Computed values

| crystal | symmetry | functional | remark | result |
|---|---|---|---|---|
| ZrBr3 | P63/mcm | r2SCAN+rVV10//rev-vdW-DF2 | not checked against measurements; has imaginary modes; open d shells are described poorly without a U | harmonic-phonon reaction enthalpy for formation from solid Zr and Br₂ gas (298 K, 1 bar) -1.803 eV atom⁻¹ |
| rhombohedral Al4C3 | R-3m | r2SCAN+rVV10//rev-vdW-DF2 | not checked against measurements | heat of formation at 298 K from harmonic phonons -0.242 eV atom⁻¹ |
| MnP-type IrSi | - | RPBE//rev-vdW-DF2 | has imaginary modes | heat of formation at 298 K from harmonic phonons -0.666 eV atom⁻¹ |
| V₃P | P4₂/n, No. 86 | rev-vdW-DF2 | not checked against measurements | Δ_fH at T = 298 K, harmonic, referenced to V(s) + black P -0.667 eV atom⁻¹ |
| MoO₂I₂ | C2/c, No. 15 | rev-vdW-DF2 | not checked against measurements; has imaginary modes; its phonons are doubtful | ΔH_f(298 K), harmonic, vs. Mo(s), O₂(g, 1 bar) and I2(g, 1 bar) -1.352 eV atom⁻¹ |
| trigonal V₆C₅ | - | r2SCAN+rVV10//rev-vdW-DF2 | not checked against measurements | heat of formation at 298 K from harmonic phonons -0.702 eV atom⁻¹ |
| Pd₂Zn | Pnma, No. 62 | optB88-vdW//rev-vdW-DF2 | not checked against measurements; counts from a falsely ferromagnetic state of an element | heat of formation at 298 K from harmonic phonons -0.459 eV atom⁻¹ |
| NbO | Pm-3m, No. 221 | optB88-vdW//rev-vdW-DF2 | not checked against measurements; has imaginary modes | harmonic-phonon reaction enthalpy for formation from solid Nb and O₂ gas (298 K, 1 bar) -2.229 eV atom⁻¹ |